Computed values

* Co₂NbSi₂ (I4/mmm): PET-OMat-S (machine-learned potential) Voigt–Reuss–Hill shear modulus 97.29 GPa, polycrystalline Young's modulus (Hill) 251.0 GPa, stiffness matrix element C11 315.9 GPa, stiffness matrix element C12 142.5 GPa, stiffness matrix element C13 136.1 GPa, stiffness matrix element C33 333.2 GPa
* RbCsAgAu3P2 (Cm): HISS+SOC (remark: doubtful: it includes the strain energy of another functional's geometry) RbCsAu₄P₂–RbCsAg₄P₂ mixing energy (I-4m2 endmembers as reference) -4.553 meV atom⁻¹